Calculated properties

At the r2SCAN+rVV10 level, rhombohedral NiTe (space group R-3m) shows a largest principal value of the plasma frequency tensor of 5.29 eV and a mean plasma frequency ω<sub>p</sub>,∥ parallel to the layers of 5.29 eV.
At the DFT-HSE06 level, monoclinic In<sub>2</sub>TeSe<sub>2</sub> (space group Cc) shows a calculated smallest valence-to-conduction band separation at the same k-point of 1.61 eV.
According to an optimally tuned hybrid (PBE-based), ZnRe2O8 (space group P-3m1) has a SR exact-exchange weight from optimal tuning of 24.5 % and a spread of the WF selected for tuning of 1.07 Å².
Experimentally, TeI4 (orthorhombic, Pnma) has a density of 5.05 g/cm³ (298 K). At the r2SCAN+rVV10 level, tetragonal TeI<sub>4</sub> (space group I4/mmm) shows a density of 5.19 g/cm³, a ΔE vs. competing phases of 146 meV atom⁻¹, a cohesive energy E<sub>c</sub> of 1.65 eV atom⁻¹ and a DOS at the Fermi level of 0.55 per eV per atom.